Crystal & Space group & System & Method & Remark & Result \\
\hline
scandium vanadium oxide ScVO$_4$ & C2/c & Ru substitutional on vanadium, 1 in every 4 substituted & mBEEF & - & net spin moment of the cell 1 μB; largest spin moment on one atom 0.617 μB \\
intermetallic Ba$_3$Ca & C2/m & Hf substitutional on Ca, 1 in every 8 substituted & r2SCAN meta-GGA & - & density of states within about 0.4 eV of the Fermi level 1.645 states/eV per atom \\
intermetallic Mg$_2$NiAg & P4/mmm & (1 1 0) face, 6.5 Å thick & r2SCAN meta-GGA & - & mean distance to the nearest neighbour 2.624 Å; distance between the film's outermost nuclei 4.496 Å; shortest distance between two atoms 2.453 Å \\
Ag2HgGeSTe3 & Cm & - & HSE06 hybrid DFT & - & volume 30.2 Å³/atom \\
BiSbSeTe$_2$ & R3m & two-dimensional crystal, 3-layer & HSE06 hybrid DFT & doubtful & electron affinity 4.97 eV \\
LaScO$_2$Se & Cmcm & - & HSE06 hybrid DFT & - & lattice constant a 5.464 Å; lattice constant b 12.24 Å; lattice constant c 5.389 Å; density 5.433 g/cm³; mean distance to the nearest neighbour 2.344 Å; mean distance from Se to its 21 nearest neighbours 3.570 Å \\
intermetallic NiAu$_3$ & P4/mmm & neutral Au vacancy (12-fold site), 32-atom host supercell, Au-rich regime & r2SCAN meta-GGA & - & defect formation energy 0.63 eV \\
intermetallic NiIn$_3$ & P4$_2$/mnm & - & HSEsol & - & density of states within about 0.4 eV of the Fermi level 0.368 states/eV per atom \\
MnFe3Co & Imm2 & (110) surface, 4.0 Å film & HSE06 hybrid DFT & - & density of states within about 0.2 eV of the Fermi level 0.321 states/eV per atom; spin polarisation near the Fermi level -11.82 %; largest spin moment on one atom 3.870 μB \\
ZrIr4Sn6 & I-42m & - & GGA-PBEsol & - & density of states within about 0.4 eV of the Fermi level 0.442 states/eV per atom \\
BaSrTi2O6 & Imm2 & - & PET-MAD-S 1.6 (machine-learned potential) & - & volume 12.5 Å³/atom \\
NiTeO$_4$ & Imma & - & r2SCAN meta-GGA & not the ground state & lattice constant a 5.979 Å; lattice constant b 6.093 Å; lattice constant c 8.562 Å \\
LaSc2NO2 & P-3m1 & - & HSE06 hybrid DFT & - & density of states within about 0.4 eV of the Fermi level 0.172 states/eV per atom \\
indium gallium aluminum phosphide In$_4$Ga$_3$AlP$_8$ & Cm & neutral Ga vacancy (site 1 of 2), 32-atom supercell, elemental reference states & GGA-PBEsol & doubtful & defect formation energy 4.07 eV \\
delta′-NbN & P6$_3$/mmc & Si substitutional on Nb, 1 in every 18 substituted & GGA-PBEsol & - & substitution energy 4.12 eV \\
La4CoCl5 & C2/m & - & GGA-PBEsol & - & bulk modulus 12 GPa \\
intermetallic V$_2$Rh$_3$ & Immm & (0 0 1) face, 20.6 Å thick & GGA-PBEsol & - & surface energy 2.45 J/m2 \\
AgCuIn$_2$Sn$_2$S$_8$ & Imm2 & neutral interstitial Sn, periodic cell with 28 atoms & HSE06 hybrid DFT & - & calculated gap between filled and empty levels 0.000 eV \\
copper tin oxide Cu$_6$SnO$_8$ & Fm$\bar{3}$m & neutral interstitial O, periodic cell with 30 atoms & r2SCAN meta-GGA & - & density of states within about 0.4 eV of the Fermi level 0.528 states/eV per atom \\
InGa7P5As3 & Cm & neutral In-on-As antisite (site 2 of 3), 32-atom cell, from the pure elements & PET-OMAD-S (machine-learned potential) & - & defect formation energy 2.30 eV \\
PdHgRh2O6 & Cmmm & - & r²SCAN+D3(BJ) & - & density of states within about 0.4 eV of the Fermi level 0.623 states/eV per atom \\
hexagonal ZrO & P$\bar{6}$2m & Lu substitutional on Zr (6-fold site), 1 in every 18 substituted & r²SCAN-L & doubtful: it includes the strain energy of another functional's geometry & substitution energy -0.40 eV \\
intermetallic HgBi$_2$ & P$\bar{3}$m1 & (11$\bar{2}$0) face, 9.0 Å thick & r2SCAN meta-GGA & - & surface energy 0.28 J/m2 \\
calcium scandium aluminum selenide Ca$_2$ScAl$_2$Se$_6$ & C2 & - & GGA-PBEsol & - & density of states within about 0.4 eV of the Fermi level 0.329 states/eV per atom; shear modulus (Hill average) 31.14 GPa; Young's modulus (Hill average) 77.77 GPa; highest zone-centre vibration of the computed cell 309.5 cm⁻¹; energy of mixing from Ca2Sc3Se6 and Ca2Al3Se6 in the C2/m structure 8.670 meV/atom; Poisson's ratio (Hill average) 0.249 \\
CrPdP & - & (10-10) film, about 11 Å thick & rev-vdW-DF2 & - & density of states within about 0.2 eV of the Fermi level 0.440 states/eV per atom; spin polarisation near the Fermi level 51.25 %; largest spin moment on one atom 3.343 μB \\
Mn$_2$AlB$_2$ MAB phase & - & W substitutional on Mn, 1 in every 10 substituted & DFT-LDA & - & density of states within about 0.4 eV of the Fermi level 0.651 states/eV per atom; spin polarisation near the Fermi level 12.48 %; net spin moment of the cell 2.706 μB; largest spin moment on one atom 0.450 μB \\
Sc$_4$CS$_3$ & I4/mmm & Se substitutional on S (site 2 of 2), 1 in every 12 substituted & r²SCAN+SOC & - & density of states within about 0.4 eV of the Fermi level 0.351 states/eV per atom \\
intermetallic ScHfAu$_4$ & - & (010)-cut slab, thickness ≈ 9 Å, indexed as {100} in the underlying tetragonal cell, Pt substituted for the outermost Au & HSE06 hybrid DFT & - & work function 4.16 eV \\
Sr$_3$SiO & Pnma & P substitutional on O, 1 in every 8 substituted & r2SCAN meta-GGA & - & lattice constant a 7.265 Å; lattice constant b 10.24 Å; lattice constant c 7.217 Å; mean distance from the doped site to its 6 nearest neighbours 2.804 Å; change in volume per atom 4.573 % \\
ZrIrGe & Pnma & - & SevenNet-0 (machine-learned potential) & - & bulk modulus 173 GPa \\
La2W2O9 & P-1 & Y substituting for W (6-fold site), 1 in 4 & HSE06 hybrid DFT & - & lattice constant a 6.841 Å; lattice constant b 7.550 Å; lattice constant c 7.445 Å; mean distance from the doped site to its 6 nearest neighbours 2.250 Å; change in volume per atom 0.657 % \\
B-Ta$_2$O$_5$ & - & Ag substitutional on Ta, 1 in every 8 substituted & vdW-DF2 & doubtful: it includes the strain energy of another functional's geometry & substitution energy 14.06 eV \\